Simulation summary

| crystal | space group | system | functional | average outward movement of the atoms coordinating the defect site [Å] | largest displacement of a host atom [Å] |
|---|---|---|---|---|---|
| ordered LiMg<sub>0.5</sub>Zn<sub>0.5</sub>Ag<sub>2</sub> | R-3m | neutral Mg antisite on the Li site, 32-atom host supercell | PBE | 0.026 | 0.060 |
| GeN<sub>4</sub>Si<sub>2</sub> | P2<sub>1</sub>/m | neutral N-site vacancy (site 1 of 4), 28-atom host supercell | PBEsol | -0.096 | 0.148 |
| Be<sub>5</sub>Hf intermetallic | P6/mmm | neutral Be-site vacancy (8-fold site), 54-atom host supercell | PBE | 0.011 | 0.058 |
| W4SSe7 | P3m1 | neutral Se vacancy (site 2 of 7), 36-atom cell | PBE+D3(BJ) | -0.080 | 0.090 |
| CGe<sub>5</sub>Si<sub>2</sub> | P3m1 | neutral Ge antisite on the C site, 32-atom supercell, -0.5% in-plane biaxial strain, (0001)-oriented in the ordered crystal's frame | LDA | 0.338 | 0.338 |
| ordered InP<sub>0.5</sub>As<sub>0.5</sub> | R3m | neutral P-site vacancy, 28-atom host supercell | PBE | -0.188 | 0.701 |
| BaSe (barium selenide) | I4/mmm | neutral Ba-site vacancy, 32-atom supercell at -0.75% (001) epitaxial strain | PBEsol | 0.125 | 0.138 |
| Hf2Ta3C5 | C2/m | neutral Hf vacancy, 30-atom cell | r2SCAN | 0.101 | 0.107 |